compound & space group & case & method & formation energy [eV per atom] \\
\hline
(Ba$_{0.25}$Sr$_{0.75}$)$_{2}$In$_{2}$O$_{5}$ & Ima2, no. 46 & chemically disordered alloy & DFT-r2SCAN & -2.35 \\
monoclinic Hf$_{3}$O$_{3}$N$_{2}$ & Cm, no. 8 & - & DFT-r2SCAN & -2.97 \\
orthorhombic Be$_{2}$PN$_{3}$ & Cmc2$_{1}$, no. 36 & - & DFT-r2SCAN & -1.17 \\
WS1.744O0.256 & R3m & random alloy & r²SCAN+rVV10 & -1.04 \\
tetragonal Ba$_{2}$ZnN$_{2}$ & I4/mmm, no. 139 & - & DFT-r2SCAN & -0.61 \\
Zr$_{0.625}$Nb$_{0.375}$O$_{2}$ & P2$_{1}$/c, no. 14 & chemically disordered alloy & DFT-r2SCAN & -3.34 \\
monoclinic NiMnS$_{4}$ & C2/m, no. 12 & - & r²SCAN+rVV10 & -0.55 \\
Pd$_{4}$S$_{0.75}$Se$_{0.25}$ & P$\bar{4}$2$_{1}$c, no. 114 & chemically disordered alloy & DFT-r2SCAN & -0.20 \\
HgMgS (Hg fraction 0.109) & F$\bar{4}$3m, no. 216 & chemically disordered alloy & r²SCAN+rVV10 & -1.48 \\
rhombohedral Sr$_{2}$CuZn & R3m, no. 160 & - & r²SCAN+rVV10 & -0.13 \\
LaLu$_{0.5}$Sc$_{0.5}$O$_{3}$ & Pnma, no. 62 & chemically disordered alloy & DFT-r2SCAN & -3.80 \\
monoclinic CdPtGeO$_{5}$ & C2/c, no. 15 & - & DFT-r2SCAN & -1.24 \\
Cd$_{0.9}$Zn$_{0.1}$SnAs$_{2}$ & I$\bar{4}$2d, no. 122 & chemically disordered alloy & r²SCAN+rVV10 & -0.18 \\
Ta1.5Nb1.5B2 & P4/mbm & random alloy & DFT-r2SCAN & -0.73 \\
Sc0.733Y0.267Si & Cmcm & random alloy & DFT-r2SCAN & -0.85 \\
Hf0.762Pt0.238Se2 & P-3m1 & random alloy & r²SCAN+rVV10 & -1.24 \\